Simulation summary

r²SCAN+U predicts that ordered In$_{0.5}$Al$_{0.5}$CrO$_{3}$ (R3) has a zz component of the In electric-field-gradient tensor in its principal axis system of 7.52 ×10²¹ V/m², a (V$_{xx}$ − V$_{yy}$)/V$_{zz}$ at the In site of 0.00, an absolute value of eQV_zz/h at the indium nucleus of 140 MHz, an In NQR frequency ν$_{NQR}$ (highest line) of 23.4 MHz, a zz component of the Al electric-field-gradient tensor in its principal axis system of 0.57 ×10²¹ V/m² and a (V$_{xx}$ − V$_{yy}$)/V$_{zz}$ at the Al site of 0.00. r2SCAN predicts that Hf$_{4}$PS$_{5}$ (C2/m) has a free-carrier plasma energy without interband screening of 3.27 eV, a lowest unscreened intraband plasma energy over electric-field directions of 1.94 eV, a lowest plasmon energy ħω_pl of 1.27 eV, a width Δ(ħω) of the transparency band above the plasmon of 0.06 eV, a solar absorptance at zero transmittance of 58 % and a luminous transmittance of a 10 nm thick film of 43 %. r2SCAN predicts that CuMgY (Cmcm) has a mean Bader charge on yttrium atoms of 1.45 e, a mean Bader charge on magnesium atoms of 1.08 e and a mean Bader charge on copper atoms of -2.53 e. r²SCAN+rVV10 predicts that La$_{8}$Ge$_{3}$Sb$_{3}$ (C2) has a formation energy from the elements of -1.15 eV per atom.